crystal; symmetry; case; method; remark; result
Cs3CaGe2Cl9; P-3m1; -; r2SCAN+rVV10; -; "field gradient Vzz (Ca) -0.029 ×10²¹ V/m²; field gradient's asymmetry (Ca) 0.00; quadrupole coupling size (Ca) 0.028 MHz; highest NQR line (Ca) 0.006 MHz; field gradient Vzz (Ge) 0.111 ×10²¹ V/m²; field gradient's asymmetry (Ge) 0.00"
Cl8 Fe2 In1; Cm; -; r2SCAN+U+rVV10; -; mean electron effective mass 11.00 m_e
Cs2 H4 Pd1; P4₂/mnm; -; r2SCAN+rVV10 shifted to the HSE06 gap; -; "refractive index at long wavelengths 1.75; electronic permittivity 3.06; refractive index at 589 nm 1.80; birefringence at long wavelengths 0.021; birefringence at 589 nm 0.021; Abbe number 21"
Al3 Ca3 Cu1 Sn2; P6̄2m; 119Sn Mössbauer effect; r²SCAN; -; "isomer shift against CaSnO3 or SnO2 (Sn) 1.94 mm/s; quadrupole splitting (Sn) 1.91 mm/s; field gradient Vzz (Sn) -23.1 ×10²¹ V/m²; field gradient's asymmetry (Sn) 0.00"
La2CoMnO6; C2/m; -; r2SCAN+U; -; formation energy -2.84 eV/atom
Al1 Fe1 Ir1 Zr1; F4̄3m; -; r²SCAN; -; "mean Bader basin volume (Zr) 11.8 Å³; mean Bader basin volume (Fe) 14.8 Å³; mean Bader basin volume (Ir) 26.0 Å³; mean Bader basin volume (Al) 6.6 Å³"
Ac1 H1 Sn1; Cmcm; -; r²SCAN; -; "states at the Fermi level per eV per atom of its element (Ac 6d) 0.37; states at the Fermi level per eV per atom of its element (Ac 5f) 0.056; states at the Fermi level per eV per atom of its element (Sn 5s) 0.019; states at the Fermi level per eV per atom of its element (Sn 5p) 0.15; states at the Fermi level per eV per atom of its element (H 1s) 0.009"
Ge3 La2 Ni2; Cmcm; -; r²SCAN; -; "colour CIELAB (L*) 75; colour CIELAB (a*) 1; colour CIELAB (b*) 1; colour CIELAB (C*) 2"
Pd5 Pt4 Sc4; I4/m; -; r²SCAN; -; "permittivity at 633 nm (ε1) 3.1; permittivity at 633 nm (ε2) 23"
Au2 Ca1 P1; Cm; -; r²SCAN; -; "mean Bader basin volume (Ca) 14.3 Å³; mean Bader basin volume (Au) 27.4 Å³; mean Bader basin volume (P) 17.9 Å³"
Na2CeWN4; Pmn21; -; r²SCAN; -; volume 16.0 Å³/atom
Al2 Mn1 Rh1; P4/mmm; -; r²SCAN; -; "site moments (Mn) 2.89 μB; site moments (Rh) -0.12 μB; site moments (Al) -0.06 μB"
O1 S1 U1; P4/nmm; -; r²SCAN; -; "electrons per atom (filled shells, U 6d) 1.6; band centre from the Fermi level (filled shells, U 6d) -4.75 eV; electrons per atom (filled shells, U 5f) 2.8; band centre from the Fermi level (filled shells, U 5f) -1.24 eV; electrons per atom (filled shells, O 2p) 4.6; band centre from the Fermi level (filled shells, O 2p) -5.04 eV"
Ga1 La2 Zn2; C2/m; -; r²SCAN; -; elastic constant (C46) 3.5 GPa
Fe1 Li4 Nb1 O6; C2; -; r2SCAN+U; -; formation energy -2.42 eV/atom
Bi1 In3 Pt12; P4/mmm; -; HSE; -; theoretical band gap 0.00 eV
Nd₂(HPO₃)₃·H₂O; P2₁/c; -; r²SCAN; 4f levels left out; theoretical least direct gap 6.31 eV
Ba2 In3 Pt4; Cmce; -; r²SCAN; -; "electrons per atom (filled shells, In 5p) 2.2; band centre from the Fermi level (filled shells, In 5p) -3.19 eV"
CsMnBi; P4/nmm; -; r²SCAN; -; mean spins with what they induce (Mn) 4.78 μB
Bi2 Ti7; P6̄2m; -; r²SCAN; -; net magnetic moment 0.00 μB/atom
HgSb2; Cmcm; -; r2SCAN+rVV10; -; "mean Bader charge (Hg) -0.12 e; mean Bader charge (Sb) 0.06 e"
Ti5Bi4; I4/m; -; r²SCAN; -; "resistivity times mean free path along worst axis 69.7 ×10⁻¹⁶ Ω m²; spin polarisation of current -36 %"
Fe2 La1 O6 Zn1; Pm; -; r2SCAN+U; -; "electron density of states mass 1.0 m_e; effective density of conduction states at 300 K 2.7e+19 per cm³; distance to the next conduction band of its spin 0.00 eV; hole mass 0.64 m_e; hole density of states mass 1.2 m_e; effective density of valence states at 300 K 3.2e+19 per cm³"
Be; Im-3m; -; r²SCAN; -; "interband ε2 (3 eV) 15; interband ε2 (5 eV) 15"